First-principles data

r2SCAN+rVV10 with HSE06 band edges gives chlorine replacing sulfur in orthorhombic CsCuS4 (space group P212121) (on the 4a site, fractional coordinates 0.18, 0.9, 0.1) a ZPL of the conduction-band-to-defect transition (initial charge state 0) of 1.45 eV, a dFC (electron capture, initial charge state 0) of 0.61 eV, a vertical emission energy for radiative electron capture by the 0 state of 0.85 eV and a luminescence band width at 300 K for capture of an electron by the defect with charge 0 of 0.42 eV.

r2SCAN gives the (100) surface plane of cubic K4O12SrU3 (space group Im-3m) (terminated by K4O2 over O, from the bulk band edges) an ionization potential of 4.27 eV.

r2SCAN+rVV10 with HSE06 band edges gives silicon replacing aluminum in cubic AlAs8In7 (space group F-43m) (at the defect's most favorable μ limit) a formation energy with the Fermi level at midgap of 0.22 eV.

HSE06 predicts that the (100) surface of BaY2PtO5 (space group P4/mbm) (ending in Y over 2 O, from the bulk band edges) has a CBM depth below vacuum of 0.33 eV.

r2SCAN gives the (110) surface of Mg2Si (space group Fm-3m) (ending in half a plane of Mg2Si over Mg2Si) an E_surf of 0.86 J/m².

r2SCAN predicts that the (001) surface plane of tetragonal Al3AuFe2 (space group P4/mmm) (terminated by half a layer of Au over Al) has a mean of the two principal surface stresses (tension positive) of 2.1 N/m.

HSE06 predicts that the (011) surface of RbV3O8 (space group P21/m) (ending in O over O and O, from the bulk band edges) has a CBM depth below vacuum of 4.97 eV.

r2SCAN gives the (101) surface of Sr3Al2O6 (space group I4/mmm) (ending in AlO over O) a displacement of surface aluminum atoms away from the middle of the slab of -0.17 angstrom and a displacement of surface oxygen atoms away from the middle of the slab of 0.13 angstrom.